## CaBi2O4 in R-3m, two-dimensional crystal, layer count 1
LDA results
me*: 2.08 m_0

## Ti2Ni2AlBi in I-42d
PBEsol results
me*: 0.73 m_0